First-principles data

CaBa2As2 (Ibam, No. 72) | MS0 | hole mass (harmonic mean over directions) 0.402 m_e
Sn3TiS7Te (P3m1, No. 156) | SOGGA (remark: doubtful: it includes the strain energy of another functional's geometry) | formation energy -0.57 eV per atom